{"compound": "Mg7Pt8Zn2Ge8", "space_group": "R3m", "method": "r2SCAN", "photon-energy span of the hyperbolic band [eV]": 0.00, "CIELAB chroma": 24, "perceptual lightness L*": 81, "color coordinate a*": 5, "CIELAB b*": 24, "lowest plasma energy Ep over electric-field directions [eV]": 4.43}
{"compound": "YAl", "space_group": "Cmcm", "method": "r2SCAN", "photon-energy span of the hyperbolic band [eV]": 0.00, "CIELAB chroma": 12, "perceptual lightness L*": 75, "color coordinate a*": 1, "CIELAB b*": 12, "lowest plasma energy Ep over electric-field directions [eV]": 2.92}
{"compound": "Zr5In2C3", "space_group": "R-3m", "method": "r2SCAN", "photon-energy span of the hyperbolic band [eV]": 0.00, "CIELAB chroma": 3, "perceptual lightness L*": 75, "color coordinate a*": -1, "CIELAB b*": 3, "lowest plasma energy Ep over electric-field directions [eV]": 1.43}
{"compound": "InSb", "method": "r2SCAN", "photon-energy span of the hyperbolic band [eV]": 0.00, "CIELAB chroma": 5, "perceptual lightness L*": 70, "color coordinate a*": 2, "CIELAB b*": 5, "solar absorptance αs (flat surface) [%]": 59}
{"compound": "Heusler LuPt2In", "method": "r2SCAN", "photon-energy span of the hyperbolic band [eV]": 0.00, "CIELAB chroma": 38, "perceptual lightness L*": 87, "color coordinate a*": -4, "CIELAB b*": 37, "lowest plasma energy Ep over electric-field directions [eV]": 6.88}
{"compound": "YZnSi", "space_group": "P-6m2", "method": "r²SCAN+rVV10", "photon-energy span of the hyperbolic band [eV]": 0.00, "CIELAB chroma": 6, "perceptual lightness L*": 73, "color coordinate a*": -1, "CIELAB b*": 6, "lowest plasma energy Ep over electric-field directions [eV]": 4.06}
{"compound": "SrGaSi", "space_group": "P-6m2", "method": "r2SCAN", "photon-energy span of the hyperbolic band [eV]": 0.15, "CIELAB chroma": 12, "perceptual lightness L*": 67, "color coordinate a*": -5, "CIELAB b*": -10, "lowest plasma energy Ep over electric-field directions [eV]": 3.02}
{"compound": "ZrNiP", "space_group": "P63/mmc", "method": "r2SCAN", "photon-energy span of the hyperbolic band [eV]": 0.00, "CIELAB chroma": 3, "perceptual lightness L*": 71, "color coordinate a*": 0.00, "CIELAB b*": 3, "lowest plasma energy Ep over electric-field directions [eV]": 3.93}
{"compound": "Pd2GaSb", "space_group": "Pmn21", "method": "r2SCAN", "photon-energy span of the hyperbolic band [eV]": 0.00, "CIELAB chroma": 4, "perceptual lightness L*": 84, "color coordinate a*": 0.00, "CIELAB b*": 4, "lowest plasma energy Ep over electric-field directions [eV]": 4.20}
{"compound": "alpha-PdBi2", "space_group": "C2/m", "method": "r²SCAN+rVV10", "photon-energy span of the hyperbolic band [eV]": 0.00, "CIELAB chroma": 0.00, "perceptual lightness L*": 85, "color coordinate a*": 0.00, "CIELAB b*": 0.00, "lowest plasma energy Ep over electric-field directions [eV]": 4.33}
{"compound": "L12 Mg3In", "space_group": "Pm-3m", "method": "r2SCAN", "photon-energy span of the hyperbolic band [eV]": 0.00, "CIELAB chroma": 3, "perceptual lightness L*": 92, "color coordinate a*": 3, "CIELAB b*": -1, "lowest plasma energy Ep over electric-field directions [eV]": 7.81}
{"compound": "CaMgNi4", "space_group": "F-43m", "method": "r2SCAN", "photon-energy span of the hyperbolic band [eV]": 0.00, "CIELAB chroma": 10, "perceptual lightness L*": 83, "color coordinate a*": -2, "CIELAB b*": 10, "lowest plasma energy Ep over electric-field directions [eV]": 3.36}
{"compound": "MgCoB", "space_group": "Pnma", "method": "r2SCAN", "photon-energy span of the hyperbolic band [eV]": 0.00, "CIELAB chroma": 8, "perceptual lightness L*": 75, "color coordinate a*": 3, "CIELAB b*": 8, "lowest plasma energy Ep over electric-field directions [eV]": 1.27}
{"compound": "BaSn3", "space_group": "P6_3/mmc", "method": "r2SCAN", "photon-energy span of the hyperbolic band [eV]": 0.55, "CIELAB chroma": 4, "perceptual lightness L*": 81, "color coordinate a*": 4, "CIELAB b*": -2, "lowest plasma energy Ep over electric-field directions [eV]": 2.67}
{"compound": "rutile RhO2", "method": "r2SCAN", "photon-energy span of the hyperbolic band [eV]": 0.00, "CIELAB chroma": 14, "perceptual lightness L*": 58, "color coordinate a*": 0.00, "CIELAB b*": -14, "lowest plasma energy Ep over electric-field directions [eV]": 2.93}
{"compound": "LiMg2In2", "space_group": "Cmmm", "method": "r2SCAN", "photon-energy span of the hyperbolic band [eV]": 0.00, "CIELAB chroma": 2, "perceptual lightness L*": 89, "color coordinate a*": -1, "CIELAB b*": -2, "lowest plasma energy Ep over electric-field directions [eV]": 6.62}
{"compound": "LiPb2", "space_group": "I4_1/amd", "method": "r2SCAN", "photon-energy span of the hyperbolic band [eV]": 0.00, "CIELAB chroma": 2, "perceptual lightness L*": 91, "color coordinate a*": 1, "CIELAB b*": 2, "lowest plasma energy Ep over electric-field directions [eV]": 4.85}
{"compound": "Li2PtSi", "space_group": "P63/mmc", "method": "r2SCAN", "photon-energy span of the hyperbolic band [eV]": 1.37, "CIELAB chroma": 3, "perceptual lightness L*": 82, "color coordinate a*": -3, "CIELAB b*": -1, "lowest plasma energy Ep over electric-field directions [eV]": 4.14}
{"compound": "TlLu2Te6", "space_group": "I4/mmm", "method": "r2SCAN", "photon-energy span of the hyperbolic band [eV]": 1.78, "CIELAB chroma": 22, "perceptual lightness L*": 68, "color coordinate a*": 20, "CIELAB b*": 9, "lowest plasma energy Ep over electric-field directions [eV]": 0.25}
{"compound": "PdGa2", "space_group": "Fm-3m", "method": "r2SCAN", "photon-energy span of the hyperbolic band [eV]": 0.00, "CIELAB chroma": 16, "perceptual lightness L*": 84, "color coordinate a*": 7, "CIELAB b*": 15, "lowest plasma energy Ep over electric-field directions [eV]": 8.66}
{"compound": "Nb2In7C", "space_group": "R-3m", "method": "r2SCAN", "photon-energy span of the hyperbolic band [eV]": 0.00, "CIELAB chroma": 2, "perceptual lightness L*": 92, "color coordinate a*": -1, "CIELAB b*": 1, "lowest plasma energy Ep over electric-field directions [eV]": 3.98}
{"compound": "YPoSe", "space_group": "Immm", "method": "r²SCAN+rVV10", "photon-energy span of the hyperbolic band [eV]": 1.89, "CIELAB chroma": 12, "perceptual lightness L*": 67, "color coordinate a*": 7, "CIELAB b*": 10, "lowest plasma energy Ep over electric-field directions [eV]": 0.33}
{"compound": "C15 HfZn2", "space_group": "Fd-3m", "method": "r2SCAN", "photon-energy span of the hyperbolic band [eV]": 0.00, "CIELAB chroma": 12, "perceptual lightness L*": 79, "color coordinate a*": 0.00, "CIELAB b*": 12, "lowest plasma energy Ep over electric-field directions [eV]": 4.32}
{"compound": "HgTi2Si2N5", "space_group": "P3m1", "method": "r²SCAN+rVV10", "photon-energy span of the hyperbolic band [eV]": 1.17, "CIELAB chroma": 26, "perceptual lightness L*": 66, "color coordinate a*": 3, "CIELAB b*": 26, "lowest plasma energy Ep over electric-field directions [eV]": 0.15}